At the r2SCAN+rVV10 level, Na2H2P2O7·6H2O [C2/c] shows a gap slope with pressure of 140 meV/GPa, a calculated gap slope with log volume of -4.30 eV, a calculated least direct gap slope with log volume of -4.30 eV and a hydrostatic bulk modulus of 30.7 GPa.

According to r2SCAN meta-GGA, Tc2Ru5Ir [Amm2] has a states at Fermi level with spin-orbit coupling of 0.68 per eV per atom.